{"formula": "Ba4As2Te", "sg": "I-42d", "case": "carriers: electrons", "xc": "PBEsol, with HSE06's band energies", "relative contribution of acoustic phonons to the resistivity for conduction electrons, to the nearest 5 per cent [%]": 0.00, "m*_DOS (electrons, HSE06 bands) [mₑ]": 0.56}